Simulation summary

At the GGA-PBEsol level, Al5Cu4Au(010) (space group Cm) (4.1 Å thick film) (remark: doubtful) shows a density of electronic states g(E) within roughly 0.2 eV on either side of the Fermi level of 0.446 states/eV per atom. According to GGA-PBE, the (11-20) surface of Ti2NO (space group R-3m) (4.5 Å film) has a density of electronic states g(E) within roughly 0.2 eV on either side of the Fermi level of 0.786 states/eV per atom. According to GGA-PBEsol, half-Heusler FeTiSb(110) (10.4 Å thick film) has a density of electronic states g(E) within roughly 0.2 eV on either side of the Fermi level of 1.037 states/eV per atom, a near-EF spin polarization of -8.10 % and a max. atomic spin moment ms of 1.636 Bohr magnetons. According to PBE+D3(BJ), the (001) surface of cuprostibite (Cu2Sb) (12.3 Å thick film) (remark: doubtful) has a density of electronic states g(E) within roughly 0.2 eV on either side of the Fermi level of 0.404 states/eV per atom. According to RPBE, W4BO(100) (space group I-4m2) (4.4 Å thick film) has a density of electronic states g(E) within roughly 0.2 eV on either side of the Fermi level of 0.626 states/eV per atom. According to GGA-PBEsol, AlWTi(001) (space group Fmm2) (14.0 Å thick film) has a density of electronic states g(E) within roughly 0.2 eV on either side of the Fermi level of 1.111 states/eV per atom. At the GGA-PBEsol level, fcc Ni(001) (5.2 Å thick film) shows a density of electronic states g(E) within roughly 0.2 eV on either side of the Fermi level of 1.635 states/eV per atom, a near-EF spin polarization of -77.80 % and a max. atomic spin moment ms of 0.742 Bohr magnetons. According to GGA-PBE, Pt2LaGeSi (space group P4/nmm) has a density of electronic states g(E) within roughly 0.2 eV on either side of the Fermi level of 0.554 states/eV per atom. At the LDA level, an ultrathin sheet of ordered FeS0.5Se0.5 (space group P21/m) (thickness of 2 layers) (remark: doubtful) shows a density of electronic states g(E) within roughly 0.2 eV on either side of the Fermi level of 0.607 states/eV per atom. At the GGA-PBE level, the (001) surface of RuNiGe2 (space group P21/m) (6.3 Å film) shows a density of electronic states g(E) within roughly 0.2 eV on either side of the Fermi level of 0.513 states/eV per atom. At the r²SCAN level, ZnCuAgPt (space group Pmm2) shows a density of electronic states g(E) within roughly 0.2 eV on either side of the Fermi level of 0.277 states/eV per atom and an average electron speed at the Fermi level of 9.161 10⁵ m/s. At the GGA-PBEsol level, D019 SnNi3(0001) (4.3 Å thick film) shows a density of electronic states g(E) within roughly 0.2 eV on either side of the Fermi level of 1.462 states/eV per atom.